Simulation summary

compound & space group & system & theory & mean density of states in a window of roughly ±0.4 eV centred on E$_F$ [states/eV per atom] \\
\hline
trigonal TaNbMoP$_3$ & P3m1, #156 & $\mathrm{Hf_{Ta}}$ center, substituted fraction x = 1/4 & WC & 0.353 \\